Task: estimate the r2SCAN+rVV10 result for a shorted capacitor of tetragonal (P4mm) BaTiO3 (001) on SrO-ended SrRuO3(001) and under TiN(001) (17 cation planes thick, ending in TiO2, cubic perovskite SrRuO3 and rock-salt TiN strained to fit the film, abrupt single-domain model, polarized away from the top interface, reached by spontaneous reversal from the opposite polarity, at the interface that the polarization points away from) (remark: not checked against measurements; the top electrode is strained by up to 6.1%).
Answer: O(film)–Ti(electrode) contacts per unit interface area 12.7 per nm², minimum d(O–Ti) across the interface (film O, electrode Ti) 2.01 Å, average O(film)–Ti(electrode) contact distance 2.03 Å, Ti(film)–N(electrode) contacts per unit interface area 6.4 per nm², minimum d(Ti–N) across the interface (film Ti, electrode N) 2.16 Å and average Ti(film)–N(electrode) contact distance 2.16 Å